Compound, Space group, Case, Functional, Remark, Result
ZnFe, No. 123, -, r²SCAN+rVV10, -, D(E) averaged from about 0.2 eV below to about 0.2 eV above E_F 0.396 states/eV per atom; average electron speed at the Fermi level 5.938 10⁵ m/s; spin polarization near the Fermi level -36.30 %; largest on-site spin moment 2.743 Bohr magnetons
TiHfN₂O, No. 107, "Ga-on-Ti substitution, 1 in every 5 substituted", SOGGA11, -, substitutional energy 5.36 eV
Zn₂CdMg₂Se₅, No. 160, "(112̄0) facet, 8.2 Å thick layer", HISS, -, IP 6.77 eV
LaYGe3, C2/c, -, hybrid DFT (HSE06), -, D(E) averaged from about 0.4 eV below to about 0.4 eV above E_F 0.423 states/eV per atom
MgS₂, No. 166, "(112̄0) facet, 9.8 Å thick layer", DFT (LDA), doubtful: it includes the strain energy of another functional's geometry, surface formation energy 0.80 J m⁻²
SrHf3As4, P63/mmc, "neutral As vacancy (next to 6 Hf), 48-atom cell, from the pure elements", BEEF-vdW, doubtful: it includes the strain energy of another functional's geometry, E_form 2.74 eV
VHfO₄, No. 12, "Al-on-vanadium substitution, 1 in every 6 substituted", hybrid DFT (HSE06), -, a-axis lattice constant 12.59 Å; unit-cell edge length b 3.843 Å; unit-cell edge length c 6.657 Å; mean nearest-neighbor distance d_NN of the dopant site 1.760 Å; relative change in volume per atom -0.856 %
AuSn3Te4, R3m, -, DFT (r2SCAN), -, a-axis lattice constant 4.387 Å; unit-cell edge length c 46.18 Å
TaInBaO₅, No. 15, -, DD-RSH-CAM, -, calculated largest eigenvalue gap in the neighborhood of the Fermi level 5.615 eV; calculated energy gap between occupied and unoccupied states 5.615 eV
GaIn₃PAs₃, No. 156, "(112̄0) facet, 4.2 Å thick layer", PET-OMAD-S (machine-learned potential), -, surface formation energy 0.48 J m⁻²
Hf₃STe₅, No. 156, "Sb-on-Te substitution (site 5 of 5), 1 in every 20 substituted", r²SCAN+D3(BJ), -, D(E) averaged from about 0.4 eV below to about 0.4 eV above E_F 0.206 states/eV per atom
Mo8Ga40Ge, R-3, "neutral B interstitial, 49-atom cell, from the pure elements", DFT (r2SCAN), -, E_form 0.86 eV